Cs3NaOs2O9 (space group P63/mmc) | r2SCAN shifted to the HSE06 gap | direct absorption at 589 nm: 5.8 per μm
triclinic C10H8N4I4 (space group No. 2) | r2SCAN+rVV10 shifted to the HSE06 gap | direct absorption at 589 nm: 4.2 per μm